First-principles data

1. Ruddlesden-Popper SrGd2Al2O7: PBEsol cell parameter a 3.703 angstrom, lattice parameter c 19.58 angstrom [lab value: a = 3.707, c = 19.8 Å (Sr3Ti2O7 type, powder)]